{"formula": "Sn3GeO8", "sg": "R-3", "xc": "rigid-ion Morse (force field)", "lowest optical phonon at the zone centre (negative if imaginary) [cm⁻¹]": 121.0}
{"formula": "4H-SiC", "case": "under biaxial strain of -1% in the (11-20) plane", "xc": "DFT (PBEsol)", "lowest optical phonon at the zone centre (negative if imaginary) [cm⁻¹]": 187.2, "mean electronic relative permittivity": 7.169, "expt.": "unstrained SiC (4H, P63mc): electronic permittivity 6.78 (along c)"}
{"formula": "rock-salt TiC", "case": "under biaxial strain of +1% in the (111) plane", "xc": "GFN1-xTB (tight binding)", "lowest optical phonon at the zone centre (negative if imaginary) [cm⁻¹]": 361.4}
{"formula": "IrO2", "case": "2D form, biaxially strained in plane by +2%", "xc": "DFT-LDA", "lowest optical phonon at the zone centre (negative if imaginary) [cm⁻¹]": 403.2}
{"formula": "Sn2Ge3Se3Te2", "sg": "R3m", "xc": "DFT (PBE)", "lowest optical phonon at the zone centre (negative if imaginary) [cm⁻¹]": 26.43}
{"formula": "Ag2CuSn3", "sg": "P63/mmc", "xc": "MACE-MPA-0 (machine-learned potential)", "lowest optical phonon at the zone centre (negative if imaginary) [cm⁻¹]": 31.04}
{"formula": "AlIn6N5As2", "sg": "R3m", "xc": "PET-OMat-S (machine-learned potential)", "lowest optical phonon at the zone centre (negative if imaginary) [cm⁻¹]": 22.94}
{"formula": "FePt2Ni", "sg": "P-6m2", "xc": "SevenNet-l3i5 (machine-learned potential)", "lowest optical phonon at the zone centre (negative if imaginary) [cm⁻¹]": 54.19}